formula, symmetry, theory, result
Cs3MoO3F3, R3, r2SCAN meta-GGA, misfit strain for the best symmetry-preserving match to Si(111) 1.1 %; minimum matching area on Si(111) within 2% lattice mismatch 39 Å²; misfit strain for the best simple symmetry-preserving match to Si(111) 1.1 %; epitaxial strain on Si(111) (best simple match) 1.1 %
calcite-type iron borate, -, r²SCAN+U, net magnetization 0.0 μ_B/atom
full-Heusler Co2MnGe, -, r2SCAN meta-GGA, misfit strain for the best simple symmetry-preserving match to MgAl2O4(001) 0.5 %
CrVO3, P63/mmc, r²SCAN+U, ρ_calc 4.81 g cm⁻³; energy above the convex hull of competing phases 142 meV atom⁻¹; D(EF) 0.27 per eV per atom